Calculated properties

TaNi2B2 (Cmc21) | DFT (r2SCAN) | 5d-projected local density of states at the Fermi level per eV per tantalum atom 0.74 | 3d-projected local density of states at the Fermi level per eV per nickel atom 0.59 | 2p-projected local density of states at the Fermi level per eV per boron atom 0.18
Cr3NiAs4 (P2/m) | DFT (r2SCAN) | 3d-projected local density of states at the Fermi level per eV per chromium atom 0.26 | 3d-projected local density of states at the Fermi level per eV per nickel atom 0.25 | 4s-projected local density of states at the Fermi level per eV per arsenic atom 0.017 | 4p-projected local density of states at the Fermi level per eV per arsenic atom 0.22
Hf4CoCu3 (Pmm2) | DFT (r2SCAN) | 5d-projected local density of states at the Fermi level per eV per hafnium atom 0.95 | 3d-projected local density of states at the Fermi level per eV per cobalt atom 0.38 | 3d-projected local density of states at the Fermi level per eV per copper atom 0.13
AgRuP$_{2}$O$_{8}$ (#12) | DFT (r2SCAN) | 4d-projected local density of states at the Fermi level per eV per silver atom 0.34 | 4d-projected local density of states at the Fermi level per eV per ruthenium atom 0.44 | 3p-projected local density of states at the Fermi level per eV per phosphorus atom 0.007 | 2p-projected local density of states at the Fermi level per eV per oxygen atom 0.046
AlZn$_{2}$Sc$_{3}$ (#65) | DFT (r2SCAN) | 3d-projected local density of states at the Fermi level per eV per scandium atom 1.29 | 3d-projected local density of states at the Fermi level per eV per zinc atom 0.029 | 3p-projected local density of states at the Fermi level per eV per aluminum atom 0.24
Sc4NbRu5 (P4/mmm) | DFT (r2SCAN) | 3d-projected local density of states at the Fermi level per eV per scandium atom 0.37 | 4d-projected local density of states at the Fermi level per eV per niobium atom 0.32 | 4d-projected local density of states at the Fermi level per eV per ruthenium atom 0.38
Nb$_{3}$BP (#63) | DFT (r2SCAN) | 4d-projected local density of states at the Fermi level per eV per niobium atom 0.65 | 2p-projected local density of states at the Fermi level per eV per boron atom 0.14 | 3p-projected local density of states at the Fermi level per eV per phosphorus atom 0.085
PdMgSi$_{2}$ (#11) | DFT (r2SCAN) | 4d-projected local density of states at the Fermi level per eV per palladium atom 0.16 | 3p-projected local density of states at the Fermi level per eV per silicon atom 0.27
Ca3PtGa3Si2 (P-62m) | DFT (r2SCAN) | 3d-projected local density of states at the Fermi level per eV per calcium atom 0.21 | 5d-projected local density of states at the Fermi level per eV per platinum atom 0.11 | 4s-projected local density of states at the Fermi level per eV per gallium atom 0.049 | 4p-projected local density of states at the Fermi level per eV per gallium atom 0.27 | 3p-projected local density of states at the Fermi level per eV per silicon atom 0.32
EuYb2SbBr3 (P4/mmm) | r2SCAN+rVV10 | 5d-projected local density of states at the Fermi level per eV per europium atom 0.015 | 4f-projected local density of states at the Fermi level per eV per europium atom 0.037 | 5d-projected local density of states at the Fermi level per eV per ytterbium atom 0.011 | 4f-projected local density of states at the Fermi level per eV per ytterbium atom 0.28 | 5s-projected local density of states at the Fermi level per eV per antimony atom 0.00 | 5p-projected local density of states at the Fermi level per eV per antimony atom 0.011
InCuPtNi (#216) | DFT (r2SCAN) | 3d-projected local density of states at the Fermi level per eV per nickel atom 0.71 | 5d-projected local density of states at the Fermi level per eV per platinum atom 0.35 | 3d-projected local density of states at the Fermi level per eV per copper atom 0.10 | 5s-projected local density of states at the Fermi level per eV per indium atom 0.069 | 5p-projected local density of states at the Fermi level per eV per indium atom 0.32
Zn$_{2}$Au$_{2}$Y$_{3}$Si$_{4}$ (#71) | DFT (r2SCAN) | 4d-projected local density of states at the Fermi level per eV per yttrium atom 0.65 | 5d-projected local density of states at the Fermi level per eV per gold atom 0.10 | 3d-projected local density of states at the Fermi level per eV per zinc atom 0.016 | 3p-projected local density of states at the Fermi level per eV per silicon atom 0.19
Eu2P3N7 (P-421m) | DFT (r2SCAN) | 5d-projected local density of states at the Fermi level per eV per europium atom 0.014 | 4f-projected local density of states at the Fermi level per eV per europium atom 0.62 | 3p-projected local density of states at the Fermi level per eV per phosphorus atom 0.003 | 2p-projected local density of states at the Fermi level per eV per nitrogen atom 0.060
CuRh$_{5}$Ti$_{6}$ (#71) | DFT (r2SCAN) | 3d-projected local density of states at the Fermi level per eV per titanium atom 1.30 | 4d-projected local density of states at the Fermi level per eV per rhodium atom 0.48 | 3d-projected local density of states at the Fermi level per eV per copper atom 0.14
Mn$_{2}$N (#136) | DFT (r2SCAN) | 3d-projected local density of states at the Fermi level per eV per manganese atom 0.32 | 2p-projected local density of states at the Fermi level per eV per nitrogen atom 0.079
Rh$_{3}$Co$_{3}$CaAs$_{4}$ (#187) | DFT (r2SCAN) | 3d-projected local density of states at the Fermi level per eV per calcium atom 0.15 | 3d-projected local density of states at the Fermi level per eV per cobalt atom 0.81 | 4d-projected local density of states at the Fermi level per eV per rhodium atom 0.41 | 4s-projected local density of states at the Fermi level per eV per arsenic atom 0.022 | 4p-projected local density of states at the Fermi level per eV per arsenic atom 0.25
Sr2Pd3AlSi4 (P-4m2) | DFT (r2SCAN) | 4d-projected local density of states at the Fermi level per eV per strontium atom 0.32 | 4d-projected local density of states at the Fermi level per eV per palladium atom 0.21 | 3p-projected local density of states at the Fermi level per eV per aluminum atom 0.13 | 3p-projected local density of states at the Fermi level per eV per silicon atom 0.41
La2NiPtSi4 (Amm2) | DFT (r2SCAN) | 5d-projected local density of states at the Fermi level per eV per lanthanum atom 0.55 | 4f-projected local density of states at the Fermi level per eV per lanthanum atom 0.082 | 3d-projected local density of states at the Fermi level per eV per nickel atom 0.87 | 5d-projected local density of states at the Fermi level per eV per platinum atom 0.41 | 3p-projected local density of states at the Fermi level per eV per silicon atom 0.25
AgIrO3 (P-1) | DFT (r2SCAN) | 4d-projected local density of states at the Fermi level per eV per silver atom 0.10 | 5d-projected local density of states at the Fermi level per eV per iridium atom 0.59 | 2p-projected local density of states at the Fermi level per eV per oxygen atom 0.17
Pd$_{3}$RuSc$_{4}$ (#123) | DFT (r2SCAN) | 3d-projected local density of states at the Fermi level per eV per scandium atom 0.47 | 4d-projected local density of states at the Fermi level per eV per ruthenium atom 0.18 | 4d-projected local density of states at the Fermi level per eV per palladium atom 0.17
IrPtIn2 (P4/mmm) | DFT (r2SCAN) | 5d-projected local density of states at the Fermi level per eV per iridium atom 0.22 | 5d-projected local density of states at the Fermi level per eV per platinum atom 0.23 | 5s-projected local density of states at the Fermi level per eV per indium atom 0.026 | 5p-projected local density of states at the Fermi level per eV per indium atom 0.16
Zr$_{3}$P$_{2}$ (#62) | DFT (r2SCAN) | 4d-projected local density of states at the Fermi level per eV per zirconium atom 0.68 | 3p-projected local density of states at the Fermi level per eV per phosphorus atom 0.079
Al$_{10}$Au$_{5}$Gd$_{2}$Si$_{2}$ (#139) | DFT (r2SCAN) | 5d-projected local density of states at the Fermi level per eV per gadolinium atom 0.52 | 4f-projected local density of states at the Fermi level per eV per gadolinium atom 0.069 | 5d-projected local density of states at the Fermi level per eV per gold atom 0.040 | 3p-projected local density of states at the Fermi level per eV per aluminum atom 0.19 | 3p-projected local density of states at the Fermi level per eV per silicon atom 0.16
Rh$_{6}$CrMg (#123) | DFT (r2SCAN) | 3d-projected local density of states at the Fermi level per eV per chromium atom 1.00 | 4d-projected local density of states at the Fermi level per eV per rhodium atom 1.02
ScHfRuRh (P4mm) | DFT (r2SCAN) | 3d-projected local density of states at the Fermi level per eV per scandium atom 0.23 | 5d-projected local density of states at the Fermi level per eV per hafnium atom 0.23 | 4d-projected local density of states at the Fermi level per eV per ruthenium atom 0.099 | 4d-projected local density of states at the Fermi level per eV per rhodium atom 0.31
Sr2RhZn3Ga4 (P-4m2) | DFT (r2SCAN) | 4d-projected local density of states at the Fermi level per eV per strontium atom 0.48 | 4d-projected local density of states at the Fermi level per eV per rhodium atom 0.78 | 3d-projected local density of states at the Fermi level per eV per zinc atom 0.014 | 4s-projected local density of states at the Fermi level per eV per gallium atom 0.062 | 4p-projected local density of states at the Fermi level per eV per gallium atom 0.46
CaInSb (I4/mmm) | r2SCAN+rVV10 | 3d-projected local density of states at the Fermi level per eV per calcium atom 0.25 | 5s-projected local density of states at the Fermi level per eV per indium atom 0.46 | 5p-projected local density of states at the Fermi level per eV per indium atom 0.15 | 5s-projected local density of states at the Fermi level per eV per antimony atom 0.032 | 5p-projected local density of states at the Fermi level per eV per antimony atom 0.90
Zn$_{3}$Ag$_{2}$La$_{3}$ (#63) | DFT (r2SCAN) | 5d-projected local density of states at the Fermi level per eV per lanthanum atom 1.58 | 4f-projected local density of states at the Fermi level per eV per lanthanum atom 0.17 | 4d-projected local density of states at the Fermi level per eV per silver atom 0.064 | 3d-projected local density of states at the Fermi level per eV per zinc atom 0.012
Bi$_{3}$PdBa (#31) | r2SCAN+rVV10 | 5d-projected local density of states at the Fermi level per eV per barium atom 0.29 | 4d-projected local density of states at the Fermi level per eV per palladium atom 0.27 | 6s-projected local density of states at the Fermi level per eV per bismuth atom 0.047 | 6p-projected local density of states at the Fermi level per eV per bismuth atom 0.55
ordered TiPdAgIn$_{0.5}$Al$_{0.5}$ (#115) | DFT (r2SCAN) | 3d-projected local density of states at the Fermi level per eV per titanium atom 1.21 | 4d-projected local density of states at the Fermi level per eV per palladium atom 0.18 | 4d-projected local density of states at the Fermi level per eV per silver atom 0.085 | 5s-projected local density of states at the Fermi level per eV per indium atom 0.013 | 5p-projected local density of states at the Fermi level per eV per indium atom 0.17 | 3p-projected local density of states at the Fermi level per eV per aluminum atom 0.29
RhO$_{5}$P (#15) | DFT (r2SCAN) | 4d-projected local density of states at the Fermi level per eV per rhodium atom 0.78 | 3p-projected local density of states at the Fermi level per eV per phosphorus atom 0.009 | 2p-projected local density of states at the Fermi level per eV per oxygen atom 0.23
Pt$_{4}$RuNb$_{5}$ (#123) | DFT (r2SCAN) | 4d-projected local density of states at the Fermi level per eV per niobium atom 0.95 | 4d-projected local density of states at the Fermi level per eV per ruthenium atom 0.91 | 5d-projected local density of states at the Fermi level per eV per platinum atom 0.29